DFT results

Crystal	Case	Method	Remark	Reaction energy of filling the O vacancy (negative if favourable) (from ½N2, charge 0 when empty and -1 when filled, Fermi level at the conduction band minimum) [eV]	Reaction energy of filling the O vacancy (negative if favourable) (from ½N2, charge +2 when empty and -1 when filled, Fermi level at the conduction band minimum) [eV]
nitrogen incorporated in place of oxygen in the amorphous InGaZnO4 network	first shell of the O site before the defect is introduced: Zn at 1.91 Å, In at 2.16, 2.16 and 2.29 Å	HSE06	a learned potential made the glass; not checked against measurements, and a related check on crystals missed; one site in one model	0.30	-0.64